{"formula": "stibiocolumbite (NbSbO4)", "case": "n-type conduction", "xc": "r²SCAN + spin-orbit coupling", "S (600 K, doping 1e+18 cm⁻³) [uV/K]": -799, "S (600 K, doping 1e+19 cm⁻³) [uV/K]": -600, "S (600 K, doping 1e+20 cm⁻³) [uV/K]": -402, "S (600 K, doping 1e+21 cm⁻³) [uV/K]": -205}
{"formula": "copper hafnium telluride (Cu4HfTe4)", "sg": "I-42m", "case": "n-type conduction", "xc": "r²SCAN + spin-orbit coupling", "remark": "The undoped crystal's own electrons and holes change the coefficient by 10 μV/K or more up to 10¹⁸ per cm³ at 900 K, and the second set's often at heavier doping and lower temperature too. Those values hang on the gap, and on giving electrons and holes the same relaxation time. r2SCAN usually makes a gap too narrow. HSE06 gives these bands a gap of 1.88 eV", "S (600 K, doping 1e+18 cm⁻³) [uV/K]": -669, "S (600 K, doping 1e+19 cm⁻³) [uV/K]": -471, "S (600 K, doping 1e+20 cm⁻³) [uV/K]": -275, "S (600 K, doping 1e+21 cm⁻³) [uV/K]": -103}
{"formula": "hemimorphite (Zn4Si2O7(OH)2·H2O)", "case": "free holes", "xc": "r²SCAN + spin-orbit coupling", "S (600 K, doping 1e+18 cm⁻³) [uV/K]": 807, "S (600 K, doping 1e+19 cm⁻³) [uV/K]": 609, "S (600 K, doping 1e+20 cm⁻³) [uV/K]": 411, "S (600 K, doping 1e+21 cm⁻³) [uV/K]": 214}
{"formula": "AgH3C5O3S", "sg": "P-1", "case": "n-type conduction", "xc": "HSE06 + spin-orbit coupling", "remark": "The electrons are so heavy that they may hop rather than move in bands, which the calculation assumes", "S (600 K, doping 1e+18 cm⁻³) [uV/K]": -726, "S (600 K, doping 1e+19 cm⁻³) [uV/K]": -527, "S (600 K, doping 1e+20 cm⁻³) [uV/K]": -328, "S (600 K, doping 1e+21 cm⁻³) [uV/K]": -122}
{"formula": "lithium tungsten oxide (Li4WO5)", "sg": "P-1", "case": "free holes", "xc": "HSE06 + spin-orbit coupling", "S (600 K, doping 1e+18 cm⁻³) [uV/K]": 825, "S (600 K, doping 1e+19 cm⁻³) [uV/K]": 626, "S (600 K, doping 1e+20 cm⁻³) [uV/K]": 428, "S (600 K, doping 1e+21 cm⁻³) [uV/K]": 230}
{"formula": "BaLa2O4", "sg": "Cmcm", "case": "holes", "xc": "r²SCAN + spin-orbit coupling", "S (600 K, doping 1e+18 cm⁻³) [uV/K]": 786, "S (600 K, doping 1e+19 cm⁻³) [uV/K]": 588, "S (600 K, doping 1e+20 cm⁻³) [uV/K]": 390, "S (600 K, doping 1e+21 cm⁻³) [uV/K]": 192}
{"formula": "hafnium zirconium platinum antimonide (HfZr2Pt4Sb4)", "sg": "I-42m", "case": "free holes", "xc": "r²SCAN + spin-orbit coupling", "remark": "The undoped crystal's own electrons and holes change the coefficient by 10 μV/K or more up to 10¹⁸ per cm³ at 900 K, and the second set's often at heavier doping and lower temperature too. Those values hang on the gap, and on giving electrons and holes the same relaxation time. HSE06 gives these bands a gap of 1.15 eV", "S (600 K, doping 1e+18 cm⁻³) [uV/K]": 654, "S (600 K, doping 1e+19 cm⁻³) [uV/K]": 456, "S (600 K, doping 1e+20 cm⁻³) [uV/K]": 268, "S (600 K, doping 1e+21 cm⁻³) [uV/K]": 109}
{"formula": "indium aluminum tin fluoride (InAlSnF6)", "sg": "Cm", "case": "n-type conduction", "xc": "r²SCAN + spin-orbit coupling", "S (600 K, doping 1e+18 cm⁻³) [uV/K]": -643, "S (600 K, doping 1e+19 cm⁻³) [uV/K]": -446, "S (600 K, doping 1e+20 cm⁻³) [uV/K]": -258, "S (600 K, doping 1e+21 cm⁻³) [uV/K]": -120}
{"formula": "Cu2HgSiTe3Se", "sg": "Cm", "case": "n-type conduction", "xc": "r²SCAN + spin-orbit coupling", "remark": "The undoped crystal's own electrons and holes change the coefficient by 10 μV/K or more up to 10¹⁸ per cm³ at 300 K, up to 10¹⁹ at 600 K and up to 10¹⁹ at 900 K, and the second set's often at heavier doping and lower temperature too. Those values hang on the gap, and on giving electrons and holes the same relaxation time. r2SCAN usually makes a gap too narrow. HSE06 gives these bands a gap of 0.59 eV", "S (600 K, doping 1e+18 cm⁻³) [uV/K]": -77, "S (600 K, doping 1e+19 cm⁻³) [uV/K]": -143, "S (600 K, doping 1e+20 cm⁻³) [uV/K]": -84}
{"formula": "lutetium titanium oxide (Lu2TiO5)", "sg": "C2/c", "case": "n-type conduction", "xc": "HSE06 + spin-orbit coupling", "S (600 K, doping 1e+18 cm⁻³) [uV/K]": -772, "S (600 K, doping 1e+19 cm⁻³) [uV/K]": -574, "S (600 K, doping 1e+20 cm⁻³) [uV/K]": -376, "S (600 K, doping 1e+21 cm⁻³) [uV/K]": -181}
{"formula": "weberite-type Na2Te2O7", "case": "n-type conduction", "xc": "r²SCAN + spin-orbit coupling", "S (600 K, doping 1e+18 cm⁻³) [uV/K]": -481, "S (600 K, doping 1e+19 cm⁻³) [uV/K]": -286, "S (600 K, doping 1e+20 cm⁻³) [uV/K]": -116}
{"formula": "calcium platinum tin oxide (Ca2PtSnO6)", "sg": "P2_1/c", "case": "free holes", "xc": "HSE06 + spin-orbit coupling", "S (600 K, doping 1e+18 cm⁻³) [uV/K]": 685, "S (600 K, doping 1e+19 cm⁻³) [uV/K]": 487, "S (600 K, doping 1e+20 cm⁻³) [uV/K]": 294, "S (600 K, doping 1e+21 cm⁻³) [uV/K]": 125}
{"formula": "BiSc3(BO3)4", "sg": "R32", "case": "holes", "xc": "r²SCAN + spin-orbit coupling", "S (600 K, doping 1e+18 cm⁻³) [uV/K]": 754, "S (600 K, doping 1e+19 cm⁻³) [uV/K]": 555, "S (600 K, doping 1e+20 cm⁻³) [uV/K]": 357, "S (600 K, doping 1e+21 cm⁻³) [uV/K]": 160}
{"formula": "CsLiSO3·2H2O", "sg": "Cm", "case": "n-type conduction", "xc": "r²SCAN + spin-orbit coupling", "S (600 K, doping 1e+18 cm⁻³) [uV/K]": -687, "S (600 K, doping 1e+19 cm⁻³) [uV/K]": -489, "S (600 K, doping 1e+20 cm⁻³) [uV/K]": -294, "S (600 K, doping 1e+21 cm⁻³) [uV/K]": -118}
{"formula": "calcium tin selenide (CaSn2Se3)", "sg": "Immm", "case": "free holes", "xc": "HSE06 + spin-orbit coupling", "S (600 K, doping 1e+18 cm⁻³) [uV/K]": 435, "S (600 K, doping 1e+19 cm⁻³) [uV/K]": 246, "S (600 K, doping 1e+20 cm⁻³) [uV/K]": 109, "S (600 K, doping 1e+21 cm⁻³) [uV/K]": 76}
{"formula": "Al4SiO8", "sg": "C2/m", "case": "free holes", "xc": "r²SCAN + spin-orbit coupling", "remark": "The holes are so heavy that they may hop rather than move in bands, which the calculation assumes", "S (600 K, doping 1e+18 cm⁻³) [uV/K]": 773, "S (600 K, doping 1e+19 cm⁻³) [uV/K]": 574, "S (600 K, doping 1e+20 cm⁻³) [uV/K]": 376, "S (600 K, doping 1e+21 cm⁻³) [uV/K]": 180}